Calculated properties

crystal  symmetry  theory  remark  spin-summed Fermi surface area [Å⁻²]  average carrier speed at the Fermi level [×10⁵ m/s]  density of states at the Fermi level [states/(eV atom)]
Ti₂PbC MAX phase  -  HSE06  not checked against measurements  24.2  6.36  0.421
cuprostibite (Cu₂Sb)  -  RPBE  not checked against measurements  26.4  9.16  0.325
Al1 Li2 Rh1  F4̄3m, cubic  r²SCAN+SOC  not checked against measurements  31.6  8.74  0.304
MnP-type PdSi  Pnma, orthorhombic  TASK  not checked against measurements  22.5  9.12  0.235
Ca1 Ni2 Si1  P6₃/mmc, hexagonal  r²SCAN+SOC  not checked against measurements  30.0  6.28  0.539
Ga2 Li1 Ru1  Fm3̄m, cubic  LAK  not checked against measurements  34.7  8.10  0.386
Sc3MgRu2  P4/mmm  RPBE  not checked against measurements  24.7  5.15  0.645
θ-CuAl₂  -  r²SCAN+SOC  not checked against measurements  39.1  12.1  0.313
Ge1 Mg1 Ni1  Pnma, orthorhombic  RPBE  not checked against measurements  21.2  5.76  0.414
Heusler Pd₂ZrAl  -  LAK  not checked against measurements; the lattice has imaginary phonons at 295 K in one or more functionals  26.2  4.62  0.644
tetragonal TaNi₃  -  LAK  not checked against measurements  22.5  5.16  0.355
PtCd  P4/mmm  PBEsol  not checked against measurements  28.1  11.4  0.275
ZrSi2  Cmcm  r2SCAN  not checked against measurements  12.7  6.86  0.206
AuCu3-type YIn₃  -  r2SCAN  not checked against measurements  27.1  9.74  0.489
half-Heusler MgNiSb  -  TASK  not checked against measurements  28.9  7.50  0.466
SrPd5  P6/mmm  r2SCAN  not checked against measurements  29.7  4.57  0.872